{"formula": "scheelite strontium tungstate", "sg": "I41/a, no. 88", "xc": "PBE0", "calculated direct band gap [eV]": 6.95}